{"formula": "polar orthorhombic (Pca21) HfO2 with Sc on 6.25% of the cation sites and compensating vacancies on 1.56% of the O sites", "case": "(001) film at -1% biaxial strain, one quasi-random Hf30Sc2O63 cell, single domain, axis 1 the long one and 3 along the polarization as counted from fluorite", "xc": "DFT (r2SCAN)", "remark": "not checked against measurements", "piezoelectric coefficient e33 [C/m²]": -0.83, "piezoelectric coefficient e31 [C/m²]": -1.17, "piezoelectric coefficient e32 [C/m²]": -1.31, "piezoelectric coefficient e15 [C/m²]": -0.14, "piezoelectric coefficient e24 [C/m²]": 0.68}
{"formula": "vacancy-compensated Co-doped Pca2₁ HfO2, Co on 9.38% of cation sites and vacancies on 4.69% of O sites", "case": "at zero stress, single quasirandom Hf29Co3O61 supercell without domain walls, tensor axes: 1 long axis, 3 along P (P = 0 in fluorite)", "xc": "hybrid DFT (HSE06)", "remark": "not checked against measurements", "piezoelectric coefficient e33 [C/m²]": -0.80, "piezoelectric coefficient e31 [C/m²]": -0.42, "piezoelectric coefficient e32 [C/m²]": -0.89, "piezoelectric coefficient e15 [C/m²]": 0.12, "piezoelectric coefficient e24 [C/m²]": 0.75}
{"formula": "polar orthorhombic (Pca21) Hf0.5Zr0.5O2 with Ti on 6.25% of the cation sites", "case": "(111) film at +1% biaxial strain, one quasi-random Hf15Zr15Ti2O64 cell, single domain, axis 1 the long one and 3 along the polarization as counted from fluorite", "xc": "DFT (r2SCAN)", "remark": "not checked against measurements", "piezoelectric coefficient e33 [C/m²]": -1.77, "piezoelectric coefficient e31 [C/m²]": -3.33, "piezoelectric coefficient e32 [C/m²]": -2.18, "piezoelectric coefficient e15 [C/m²]": -0.61, "piezoelectric coefficient e24 [C/m²]": 0.61}
{"formula": "wurtzite GaN co-doped with Li (12.5% of cation sites) and Si (25% of cation sites)", "case": "fully relaxed, single Ga30Si12Li6N48 SQS, single domain", "xc": "hybrid DFT (HSE06)", "remark": "not checked against measurements", "piezoelectric coefficient e33 [C/m²]": 0.75, "piezoelectric coefficient e31 [C/m²]": -0.36, "piezoelectric coefficient e15 [C/m²]": -0.24, "substrate-clamped piezoelectric coefficient (e31,f) [C/m²]": -0.54}
{"formula": "wurtzite AlN co-doped with Zn (16.7% of cation sites) and Ta (8.33% of cation sites)", "case": "fully relaxed, single Al36Zn8Ta4N48 SQS, single domain", "xc": "DFT-PBEsol", "remark": "not checked against measurements", "piezoelectric coefficient e33 [C/m²]": 1.63, "piezoelectric coefficient e31 [C/m²]": -0.54, "piezoelectric coefficient e15 [C/m²]": -0.29, "substrate-clamped piezoelectric coefficient (e31,f) [C/m²]": -1.15}
{"formula": "wurtzite-type GaN with boron substituted on 4.17% of the cation sites", "case": "(0001)-oriented film at +3% biaxial strain, single Ga46B2N48 special quasirandom structure, monodomain", "xc": "DFT (r2SCAN)", "remark": "not checked against measurements", "piezoelectric coefficient e33 [C/m²]": 1.06, "piezoelectric coefficient e31 [C/m²]": -0.10, "piezoelectric coefficient e15 [C/m²]": -0.05, "substrate-clamped piezoelectric coefficient (e31,f) [C/m²]": -0.36}
{"formula": "w-Al0.67Sc0.33N:(Ti,C) with Ti substituting 2.08% of cations and C substituting 2.08% of anions", "case": "fully relaxed, single Al31Sc16TiCN47 SQS, single domain", "xc": "r²SCAN+rVV10", "remark": "not checked against measurements", "piezoelectric coefficient e33 [C/m²]": 2.62, "piezoelectric coefficient e31 [C/m²]": -0.76, "piezoelectric coefficient e15 [C/m²]": -0.23, "substrate-clamped piezoelectric coefficient (e31,f) [C/m²]": -2.51}
{"formula": "wurtzite-type Ga0.75Sc0.25N with boron substituted on 16.7% of the cation sites", "case": "fully relaxed, single Ga28Sc12B8N48 SQS, single domain", "xc": "DFT (LDA)", "remark": "not checked against measurements", "piezoelectric coefficient e33 [C/m²]": 1.59, "piezoelectric coefficient e31 [C/m²]": -0.67, "piezoelectric coefficient e15 [C/m²]": -0.26, "substrate-clamped piezoelectric coefficient (e31,f) [C/m²]": -1.43}
{"formula": "wurtzite-type AlN with boron substituted on 4.17% of the cation sites", "case": "(0001)-oriented film at 0% biaxial strain, single Al46B2N48 special quasirandom structure, monodomain", "xc": "DFT (LDA)", "remark": "not checked against measurements", "piezoelectric coefficient e33 [C/m²]": 1.62, "piezoelectric coefficient e31 [C/m²]": -0.65, "piezoelectric coefficient e15 [C/m²]": -0.33, "substrate-clamped piezoelectric coefficient (e31,f) [C/m²]": -1.14}
{"formula": "wurtzite-type Ga0.75Sc0.25N with indium substituted on 2.08% of the cation sites", "case": "fully relaxed, single Ga35Sc12InN48 SQS, single domain", "xc": "hybrid DFT (HSE06)", "remark": "not checked against measurements", "piezoelectric coefficient e33 [C/m²]": 1.44, "piezoelectric coefficient e31 [C/m²]": -0.49, "piezoelectric coefficient e15 [C/m²]": -0.26, "substrate-clamped piezoelectric coefficient (e31,f) [C/m²]": -1.12}
{"formula": "wurtzite-type AlN with boron substituted on 8.33% of the cation sites", "case": "(0001)-oriented film at +1% biaxial strain, single Al44B4N48 special quasirandom structure, monodomain", "xc": "r²SCAN+rVV10", "remark": "not checked against measurements", "piezoelectric coefficient e33 [C/m²]": 1.63, "piezoelectric coefficient e31 [C/m²]": -0.48, "piezoelectric coefficient e15 [C/m²]": -0.15, "substrate-clamped piezoelectric coefficient (e31,f) [C/m²]": -0.97}
{"formula": "polar o-phase ZrO2:Ce (12.5% of cations) with the Ce atoms clustered on neighbouring sites", "case": "zero external stress, Zr28Ce4O64 periodic cell, one domain, index 1 for the long axis and 3 for the polar axis, pointing along P relative to fluorite", "xc": "DFT (LDA)", "remark": "not checked against measurements", "piezoelectric coefficient e33 [C/m²]": -1.89, "piezoelectric coefficient e31 [C/m²]": -0.73, "piezoelectric coefficient e32 [C/m²]": -1.58, "piezoelectric coefficient e15 [C/m²]": -0.05, "piezoelectric coefficient e24 [C/m²]": 0.79}